Pd5BaSi2 [Immm, orthorhombic]; r2SCAN meta-GGA; net moment 0.0 μB per atom
MnCaC [P4/nmm, tetragonal]; r2SCAN+rVV10; calculated band gap 0.0 eV
Bi2O2Se [I4/mmm], (001) surface; r2SCAN+rVV10 (remark: about 1.2 eV less on a face of like energy); semilocal electron affinity 4.83 eV; semilocal ionisation energy 5.65 eV [lab value: Bi2O2Se (I4/mmm): ionisation energy 5.1 eV (n-type, valence band level)]
HfAsSe [Immm, orthorhombic]; r2SCAN+rVV10; energy of formation -1.2 eV per atom
PdTc2Ti3(0001) [P-3m1, trigonal]; r2SCAN meta-GGA; work function 4.0 eV
Sn2CdMgAs4 [I-4, tetragonal]; r2SCAN+rVV10; density 5.06 g/cm³; energy above competing phases 0 meV/atom; cohesive energy 3.08 eV/atom
Sc3MnZn4Ag8F28 [Pm, monoclinic]; r2SCANh (remark: the magnetic order is undecided); largest atomic moment 3.29 μB; magnetisation 0.08 T
ZnTl2SiTe4(100) [I-42m, tetragonal]; r2SCAN+rVV10; surface energy 0.3 J/m²
YHf3Ir2 [Pmc21]; r2SCAN meta-GGA; volume 21 Å³ per atom
Lu3GdO6 [Ibca, orthorhombic]; r2SCAN meta-GGA; density 9.00 g/cm³; energy above competing phases 9 meV/atom; cohesive energy 7.22 eV/atom
HfSr2S4 [Pbam, orthorhombic]; HSEsol; net moment 0.0 μB per atom
La3Ir2 [R-3]; linear response in LDA; largest Stoner factor 0.62
Al3O3N [R-3m]; r2SCAN meta-GGA; depth of the self-trapped hole's level 2.11 eV; hole self-trapping energy 0.799 eV
pyrochlore Sn2Tm2O7; HSE06 hybrid DFT (remark: 4f levels left out); calculated least direct gap 4.56 eV; calculated band gap with spin-orbit coupling 4.54 eV
Mg2Sc6O [Fm-3m, cubic]; r2SCAN+rVV10; elongation of the equilibrium shape 1; flatness of the equilibrium shape 1; mean surface energy of the equilibrium shape 1.261 J/m²; formation energy of a 5 nm particle -0.496 eV per atom; sphericity of the equilibrium shape 0.94
Zr3N(10-16) [P6_3/mmc, hexagonal]; r2SCAN meta-GGA; work function 3.2 eV